Computed values

Within harmonic transition-state theory on rev-vdW-DF2, the dissociation of adsorbed CH3NH into adsorbed CH3 and NH on the Si-terminated C54 TiSi2(111) surface (remark: this method missed its lab check on barriers) is found to have a log10 of the forward rate constant in s⁻¹ (200 °C) of -4.8, a log10 of the forward rate constant in s⁻¹ (300 °C) of -1.5 and a log10 of the forward rate constant in s⁻¹ (400 °C) of 0.8.
Within r2SCAN + Landauer transport, the (10-13)[1-210] symmetric tilt grain boundary in AlB2-type TiB2 (remark: this method missed its lab check on pure metals' clean boundaries) is found to have a specific resistance of 4.20 fΩ m², a mean electron reflection probability of 56.3 % and a Landauer conductance per area of 0.1339 ×10¹⁵ S/m².
an interstitially incorporated N2 molecule in underdense amorphous InGaZnO4 (density 5.53 g cm⁻³) (at a site beside a void where it rests at charge 0 as an N2 molecule, with N bonded to no metal, and N bonded to no metal, Fermi level at the conduction band minimum, against N2 gas) was studied in HISS (remark: a learned potential made the glass; not checked against measurements; without dispersion; one site in one model), where its formation energy (charge 0) equals 0.53 eV.
A Si vacancy complexed with interstitial H in alpha-quartz SiO2 (charge -1, C1 symmetry, local vibrational mode: the highest of 3, mainly a stretch of O-H) was studied in DFT (r2SCAN) (remark: may depend on the cell's size and k-points; rough, as the stretch pulls hard on its neighbours), where its harmonic wavenumber equals 2103 cm-1, its harmonic wavenumber (D in place of the defect's H) equals 1598 cm-1 and its harmonic wavenumber (¹⁸O in place of ¹⁶O at an O 1.06 Å from the defect's H) equals 2090 cm-1.